First-principles data

RuCu3Al4 in P4/mmm / vdW-DF-cx / average DOS within approximately ±0.2 eV of the Fermi level: 0.258 states/eV per atom
MoN in P63/mmc / optB86b-vdW / average DOS within approximately ±0.2 eV of the Fermi level: 0.391 states/eV per atom
Au<sub>2</sub>Ba in #191 / HSEsol (remark: doubtful) / average DOS within approximately ±0.2 eV of the Fermi level: 0.280 states/eV per atom / mean Fermi velocity ⟨v<sub>F</sub>⟩: 7.210 10⁵ m/s
Sc<sub>2</sub>CH<sub>2</sub> in #164, +1% (0001) biaxial strain, out-of-plane dimension fixed / DFT-HSE06 / average DOS within approximately ±0.2 eV of the Fermi level: 0.083 states/eV per atom / ΔE vs. the undeformed cell: 2.193 meV atom⁻¹ / ⟨σ<sub>∥</sub>⟩ (tension positive): 3.204 GPa
Cu<sub>4</sub>AuZr in #216, biaxial ε<sub>∥</sub> = +1.6%, (111) plane / DFT-r2SCAN / average DOS within approximately ±0.2 eV of the Fermi level: 0.530 states/eV per atom / ΔE vs. the undeformed cell: 6.336 meV atom⁻¹ / ⟨σ<sub>∥</sub>⟩ (tension positive): 4.391 GPa
IrMo<sub>2</sub>Nb in #40 / vdW-DF3-opt2 / average DOS within approximately ±0.2 eV of the Fermi level: 1.078 states/eV per atom
CuSnSbTe in R3m / DFT-PBEsol / average DOS within approximately ±0.2 eV of the Fermi level: 0.156 states/eV per atom / mean Fermi velocity ⟨v<sub>F</sub>⟩: 5.168 10⁵ m/s / polycrystalline shear modulus in the Voigt-Reuss-Hill approximation: 20.29 GPa / Young's modulus (Voigt–Reuss–Hill average): 53.79 GPa / elastic stiffness c11: 81.91 GPa / elastic stiffness c12: 39.80 GPa
FeB-type MnB, biaxial ε<sub>∥</sub> = +1%, (100) plane / TM / average DOS within approximately ±0.2 eV of the Fermi level: 0.397 states/eV per atom / spin polarization near the Fermi level: 26.30 % / largest single-site spin moment (m<sub>max</sub>): 2.033 μB
PtAg2 in Cmcm / rSCAN / average DOS within approximately ±0.2 eV of the Fermi level: 0.274 states/eV per atom
ZrNb3C4 in Pm-3m / DFT-r2SCAN / average DOS within approximately ±0.2 eV of the Fermi level: 0.315 states/eV per atom
V<sub>2</sub>TiCN<sub>2</sub> in #107 / DFT-r2SCAN / average DOS within approximately ±0.2 eV of the Fermi level: 0.520 states/eV per atom / Drude ħω_p (rms average over x, y and z): 5.814 eV / Drude ħω_p (ab-plane component): 7.010 eV / ħω_p,c: 1.776 eV / orientationally averaged ρλ figure of merit: 7.111 10⁻¹⁶ Ω m² / resistivity–mean free path product in the basal plane: 4.989 10⁻¹⁶ Ω m²
NbRuCo2 in P4/mmm / BEEF-vdW / average DOS within approximately ±0.2 eV of the Fermi level: 1.087 states/eV per atom / mean Fermi velocity ⟨v<sub>F</sub>⟩: 3.156 10⁵ m/s / polycrystalline shear modulus in the Voigt-Reuss-Hill approximation: 120.9 GPa / Young's modulus (Voigt–Reuss–Hill average): 309.7 GPa / elastic stiffness c11: 338.7 GPa / elastic stiffness c12: 208.7 GPa
PtBa<sub>4</sub> in #221 / vdW-DF-C09 / average DOS within approximately ±0.2 eV of the Fermi level: 0.607 states/eV per atom
Sn<sub>2</sub>TiMg<sub>5</sub> in #21 / DFT-r2SCAN / average DOS within approximately ±0.2 eV of the Fermi level: 0.477 states/eV per atom / spin polarization near the Fermi level: 1.82 % / largest single-site spin moment (m<sub>max</sub>): 1.434 μB
L12 Pt<sub>3</sub>Fe in #221 / AM05 (remark: not the ground state) / average DOS within approximately ±0.2 eV of the Fermi level: 1.227 states/eV per atom / mean Fermi velocity ⟨v<sub>F</sub>⟩: 2.934 10⁵ m/s / spin polarization near the Fermi level: -44.45 % / largest single-site spin moment (m<sub>max</sub>): 3.228 μB; vs measured: ordered moment = 3.3 μB (for Fe)
HfZr3Al4 in Cm / DFT-r2SCAN / average DOS within approximately ±0.2 eV of the Fermi level: 0.577 states/eV per atom